6H-ZnS, +3% uniaxial strain parallel to [11-20] by MGGAC => calculated lowest direct band-gap energy E_dir 3.149 eV; vs experimental value: unstrained ZnS (6H, P63mc): band gap 3.84 eV
orthorhombic Cu2PbSe2Te (Imm2) by r2SCAN+rVV10 => formation enthalpy -0.20 eV atom⁻¹
RhSiS (P21/c) by r2SCAN meta-GGA => formation enthalpy -0.64 eV atom⁻¹
cubic Ti-Ir compound TiIr5 (F-43m) by DFT-LDA => density of states within about 0.2 eV of the Fermi energy 1.422 states/eV per atom
triclinic Ga2Al2PSb3 (P1), ordered P1 structure with 42% unlike-atom pairs by PET-OMAD-S+D3(BJ) (machine-learned potential) => compression modulus 60 GPa
cubic Ni-Au compound NiAu (Pm-3m), fixed PdAu cell by WC => density of states within about 0.2 eV of the Fermi energy 1.576 states/eV per atom, average Fermi velocity 2.004 10⁵ m/s, spin polarization P close to the Fermi level -70.60 %, maximum local spin moment 0.357 Bohr magnetons
orthorhombic Ba3Ag3Cd2InGe6 (F222) by MS2 => density of states within about 0.4 eV of the Fermi energy 0.270 states/eV per atom
triclinic Ni-Al-Ag-Cu compound Ni12AlAgCu2 (P-1), -1.5% (010) biaxial strain by r2SCAN meta-GGA => volume 11.0 A^3/atom